Calculated properties

- ZrSSe/HfSe2 heterobilayer (ZrSSe on top, ordered S-Zr-Se from the bottom) at the midpoint between the AbC AbC and AbC BcA stackings, sites lettered from the bottom, anions in capitals, strained to a common lattice: rev-vdW-DF2 (remark: not checked against measurements) change in electrostatic potential from the bottom vacuum to the top vacuum -84.2 mV
- bilayer of ZrSSe (Se-Zr-S from the bottom) on GaSe in AbbA AbC stacking, sites lettered from the bottom, anions in capitals, strained to a common lattice: HSE06-D3(BJ) on r²SCAN+rVV10 geometries (remark: not checked against measurements) change in electrostatic potential from the bottom vacuum to the top vacuum -35.4 mV
- PtS2 under PtSSe (S-Pt-Se from the bottom), AbC BaC-stacked bilayer, sites lettered from the bottom, anions in capitals, strained to a common lattice: optB86b-vdW (remark: not checked against measurements) change in electrostatic potential from the bottom vacuum to the top vacuum 594.2 mV, rigid-layer shear mode frequency 19.6 cm⁻¹, interlayer breathing frequency ω_LB in the rigid-layer model 29.9 cm⁻¹
- PtSe2 under ZrSSe (Se-Zr-S from the bottom), AbC AcB-stacked bilayer, sites lettered from the bottom, anions in capitals, strained to a common lattice: optB86b-vdW (remark: not checked against measurements) change in electrostatic potential from the bottom vacuum to the top vacuum 148.2 mV, rigid-layer shear mode frequency 14.1 cm⁻¹, interlayer breathing frequency ω_LB in the rigid-layer model 29.3 cm⁻¹
- a bilayer of GaSe-type Ga2SSe (S-Ga-Ga-Se from the bottom) on H-MoTe2 in AbA CaaC stacking, sites lettered from the bottom, anions in capitals, strained to a common lattice: rev-vdW-DF2 (remark: not checked against measurements) change in electrostatic potential from the bottom vacuum to the top vacuum 288.8 mV, rigid-layer shear mode frequency 12.9 cm⁻¹, interlayer breathing frequency ω_LB in the rigid-layer model 24.8 cm⁻¹
- a bilayer of GaSe-type Ga2SSe (Se-Ga-Ga-S from the bottom) on PtSe2 in AbC BaaB stacking, sites lettered from the bottom, anions in capitals, strained to a common lattice: HSE06-D3(BJ) on r²SCAN+rVV10 geometries (remark: not checked against measurements; rough at this method's coarser settings) change in electrostatic potential from the bottom vacuum to the top vacuum -136.5 mV